Calculated properties

compound, theory, remark, "ΔrG (500 K, 1 bar) [kJ mol⁻¹]", "ΔrG (700 K, 1 bar) [kJ mol⁻¹]"
the gas-phase reaction NbCl5(NH3) → NbCl5 + NH3, ωB97M-V//PBE0-D3(BJ), not checked against measurements, 40, 14